Al4 Ba1 O7 (C2/c); HSE06 hybrid DFT; calculated Eg 5.4 eV
C14H6CrO6S (P-1); r2SCAN+rVV10; cell volume per atom 12 Å3/atom
A15 Zr3Hg; r2SCAN meta-GGA; interband contribution to ε2 at 3 eV 10; interband contribution to ε2 at 5 eV 7.3
YHfAl4 (F-43m); r2SCAN meta-GGA; elastic tensor component C11 233 GPa; elastic tensor component C12 40.3 GPa; elastic tensor component C44 79.1 GPa
SrAu3Ga (I4mm); r2SCAN meta-GGA; minimum gold–gallium bond distance d_min 2.46 Å; minimum strontium–gold bond distance d_min 3.39 Å
Ga4 O7 Sn1 (Pmn21); r2SCAN meta-GGA; average Bader charge of Ga 1.94 e; average Bader charge of Sn 1.48 e; average Bader charge of O -1.32 e
Cu3 Pd2 (P4/mmm); r2SCAN meta-GGA; unscreened intraband plasma energy 5.80 eV; quasi-static Q_LSPR (−ε1/ε2) at 633 nm 0.56; opaque-surface solar absorptance α_sol 33 %; visible transmittance T_vis at a film thickness of 10 nm 27 %; bandwidth of hyperbolic dispersion 0.00 eV; interband ε2 averaged over 800–2500 nm 32
O8 Sc1 Se2 V1 (P21/c); r2SCAN meta-GGA; ΔHf -1.9 eV per atom
Cu1 Hf1 Pt2 (I4/mmm); r2SCAN meta-GGA; ρλ along the worst axis 19.8 ×10⁻¹⁶ Ω m²
Se1 Sr6 Te5 (C2/m); r2SCAN+rVV10; hole mass mh at 8 degrees from [10−1] 0.71 mₑ; hole mass transverse to that direction 0.70 mₑ
α-AuSe; r2SCAN+rVV10 (remark: metallic, and in good metals electrons carry most of the heat); Pugh's ratio B/G 2.53; longitudinal wave velocity 2.43 km/s; vt 1.23 km/s; mean acoustic wave velocity 1.38 km/s; Debye temperature (ΘD) 144 K; minimum lattice thermal conductivity 0.33 W/(m·K)
C15H12Cl2O2 (P-1); r2SCAN+rVV10; cell volume per atom 10 Å3/atom